Computed values

Crystal	Space group	System	Functional	Remark	Result	measured
Mo3N4V	#164	-	GGA-PBE	-	density of states N(E) averaged over approximately EF ± 0.2 eV 0.442 states/eV per atom	-
ordered In0.75Al0.25P0.5As0.5	#160	-	r2SCAN+rVV10	doubtful: it includes the strain energy of another functional's geometry	E_f -0.4 eV/atom	-
VFeC	P3m1	+0.8% uniaxial strain along [0001]	r²SCAN	-	density of states N(E) averaged over approximately EF ± 0.2 eV 0.695 states/eV per atom; Fermi-surface average of vF 2.701 10⁵ m/s; electron spin polarization in an energy window around EF 26.31 %; largest local spin magnetic moment μ_spin 1.869 Bohr magnetons	-
silicon	-	-	PBEsol0	-	computed minimum direct energy gap 3.922 eV	smallest direct gap = 3.4 eV (300 K)
CuLaO4Sr	#65	-0.8% equibiaxial strain in (001)	GGA-PBEsol	-	cell volume per atom 13 Å³ per atom	-
CdHgSe2	P-4m2	-4.5% biaxial strain in the (001) plane	GGA-PBEsol	-	softest optical mode frequency at q = 0 (negative if unstable) 20.42 1/cm	-
α-titanium	-	-	DFT-LDA	-	density of states N(E) averaged over approximately EF ± 0.2 eV 1.063 states/eV per atom; arithmetic mean of the Voigt and Reuss shear moduli 37.99 GPa; Young's modulus E in the Hill approximation 103.7 GPa; second-order elastic constant C11 178.9 GPa; second-order elastic constant C12 107.1 GPa; second-order elastic constant C13 93.21 GPa	shear modulus = 45 GPa (298 K, annealed), Young's modulus = 105 GPa (α, commercially pure), C11 = 162 GPa (hcp, single crystal), C12 = 92 GPa (α, hexagonal close-packed, single crystal, 298 K, adiabatic), C13 = 69 GPa (α, hexagonal close-packed, single crystal, 298 K, adiabatic)
CaAgP	P-62m	-	HSE	-	computed VBM–CBM gap 0.2 eV	-